DFT results

(0001) BaTh2N3 surface (P-3m1)
functional: r2SCAN
surface energy γ: 0.78 J/m²

MgPd2Al (I4/mmm)
functional: r2SCAN
shear modulus: 45 GPa
elastic modulus: 121 GPa

(001) alpha-molybdenum disilicide surface (I4/mmm)
functional: r2SCAN
surface energy γ: 2.46 J/m²

TaNbIr (Cmmm), (100) surface
functional: r2SCAN
remark: on (100), C next to Nb, H to Ir
DFT-r2SCAN energy of side-by-side CH4 dissociation products: -0.48 eV

Pb2OIF (Cmme)
functional: HSE06
calculated band gap: 2.97 eV

(021) Au2SiS3 surface (Cmce)
functional: r²SCAN+rVV10
surface energy γ: 0.36 J/m²

Lu2Cr3O12 (Fddd)
functional: r2SCAN
calculated band gap: 2.23 eV

Ni4Ge3As (Pm), C at an interstitial site (C_i)
functional: PBEsol
C binding energy (one added atom): -3.03 eV
change in cell volume induced by one extra carbon atom: 10.5 Å^3
total magnetic moment of the cell with one extra C atom relative to the pristine cell: 0.00 Bohr magnetons

Na2Pd2N (P4/mmm)
functional: r2SCAN
ΔE_f: 0.01 eV atom⁻¹

InNb4Te4Se4 (R3m)
functional: r²SCAN+rVV10
atomic volume: 26.5 Å³/atom

W2NiPt3 (Pm)
functional: r2SCAN
atomic volume: 14.5 Å³/atom

Gd5IrSb4 (I4/m)
functional: r²SCAN+rVV10
remark: the magnetic order is undecided
magnetic moment per atom: 0.70 μB/atom

Ca3Pt4Ge13 (Pm-3n), (210) surface
functional: r2SCAN
remark: perhaps lowered by a distortion
surface energy γ: 0.67 J/m²

Fe6AlGe (P4/mmm)
functional: r2SCAN
atomic volume: 12.1 Å³/atom

(010) CdSiN2 surface (Pna2_1)
functional: r2SCAN
surface energy γ: 1.91 J/m²

(10-3) YTa3N6 surface (P2_1/m)
functional: r2SCAN
surface energy γ: 1.12 J/m²

ordered Mg0.25Zn0.75As (P2_1)
functional: r²SCAN+rVV10
bulk elastic modulus: 69 GPa

K4MgI6 (R-3c)
functional: HSE06
calculated minimum direct band gap: 4.59 eV

Zn2InS4 (R-3m)
functional: r²SCAN+rVV10
ΔE_f: -0.66 eV atom⁻¹

MgNiIr (Cmcm)
functional: PBEsol
atomic volume: 14.2 Å³/atom

MgHf2N3 (C2/m)
functional: r2SCAN
calculated band gap: 0.00 eV

Cu3Al (Pmmn), H at an interstitial site (H_i)
functional: r2SCAN
H binding energy (one added atom): -0.67 eV
change in cell volume induced by one extra hydrogen atom: 2.9 Å^3
total magnetic moment of the cell with one extra H atom relative to the pristine cell: 0.00 Bohr magnetons

Ti2MoN4 (Cmmm)
functional: r2SCAN
relative area of the most exposed facet family in the Wulff construction: 64 %
flatness of the equilibrium crystal shape: 1.1
sphericity Ψ of the equilibrium particle shape: 0.84

Nb3Co2NiSi3 (Pnma)
functional: r2SCAN
shear modulus: 129 GPa
elastic modulus: 325 GPa